DFT results

* monoclinic HfO2 in P21/c, Cu_i–Si_Hf, charge +3, C1 symmetry, atom: the defect's Si, with 5 O and 1 Cu as neighbours: r2SCAN largest principal self-force constant with all other atoms frozen 35.2 eV/Å², middle eigenvalue of the on-site force-constant matrix with all other atoms held fixed 31.4 eV/Å², self-force constant along the softest principal axis with the rest of the lattice frozen 21.5 eV/Å²
* 4H-SiC, N_i–N_C, 4H polytype, charge 0, Cs symmetry, atom: the other of the defect's two N, with 1 N and 2 Si as neighbours: r2SCAN largest principal self-force constant with all other atoms frozen 50.5 eV/Å², middle eigenvalue of the on-site force-constant matrix with all other atoms held fixed 43.2 eV/Å², self-force constant along the softest principal axis with the rest of the lattice frozen 5.96 eV/Å²